crystal; symmetry; case; method; remark; result; experiment
CoC14N2H18O5; Pm; -; r2SCAN+rVV10; -; highest spin moment of any atom 2.592 μB; -
Mg1 Pb1 S1 Se1; C2/m; -; PBEsol; doubtful; CBM effective mass 0.28 m_e; -
Pt5InGe (platinum indium germanide); P4/mmm; Ir_Pt center (12-fold site), 1 in 20; HSE06; -; near-Fermi-level density of states (DOS, window half-width ≈ 0.4 eV) 0.389 states/eV per atom; -
Al4 As1 P1 Sb2; P3m1; (11-20) surface plane, 10.3 Å film; EV93; -; CBM depth below vacuum 3.41 eV; -
KTcCl3 (potassium technetium chloride); Cc; V_K× center (site 1 of 2), 40-atom cell; r2SCAN; -; "net spin magnetization integrated over the cell 1 μB; highest spin moment of any atom 0.517 μB"; -
mercury selenide; Pmn21; (110) surface plane, 7.8 Å film; LDA; -; calculated minimum vertical band gap 0.737 eV; bulk HgSe (F-43m): band gap 0.0 eV (zero-gap material)
Sc5PdNi4; P4/mmm; (110) surface, 4.5 Å film; AM05; doubtful: it includes the strain energy of another functional's geometry; surface formation energy 1.48 J m⁻²; -
Ga4Al3P3As4; Imm2; -; HSE06; -; "calculated widest band gap in the vicinity of the Fermi level 2.012 eV; calculated electronic gap between occupied and empty levels 2.012 eV"; -
Ag1 Ca2 O6 Te1; P1; Te_Ca× center (site 1 of 2), 30-atom cell; mBEEF; -; near-Fermi-level density of states (DOS, window half-width ≈ 0.4 eV) 0.232 states/eV per atom; -
Hf3CoPt2Ge3 (hafnium cobalt platinum germanide); Amm2; -; SevenNet-l3i5 (machine-learned potential); -; "polycrystalline transverse sound velocity 2.006 km s⁻¹; θD from elastic constants 264.3 K"; -
iridium oxide; P42/mnm; (101) surface plane, 10.3 Å film; r2SCAN; -; near-Fermi-level density of states (DOS, window half-width ≈ 0.2 eV) 0.509 states/eV per atom; -
Ca2NbN3 (calcium niobium nitride); C2/c; (110) surface plane, 10.8 Å film; vdW-DF3-opt2; doubtful: it includes the strain energy of another functional's geometry; surface formation energy 1.39 J m⁻²; -
K2PtSb2; Cmcm; -; PET-MAD-S 1.6 (machine-learned potential); -; bulk modulus 18 GPa; -
EuZn2Sn2; P4/nmm; neutral Sn vacancy (5-fold site), 30-atom cell, from the pure elements; PBEsol; doubtful; E_form 0.59 eV; -
Th3P4-type La3Te4; -; Se_Te center, 1 in 16; r2SCAN; -; "unit-cell parameter a 9.683 Å; doped-site bond distance d_avg, averaged over the 9 nearest neighbours 3.417 Å; volume change per atom -1.051 %"; -
Ca-Mg-Ag compound Ca2MgAg3; P-3m1; (10-10) surface plane, 4.3 Å film; PBEsol; -; near-Fermi-level density of states (DOS, window half-width ≈ 0.2 eV) 0.466 states/eV per atom; -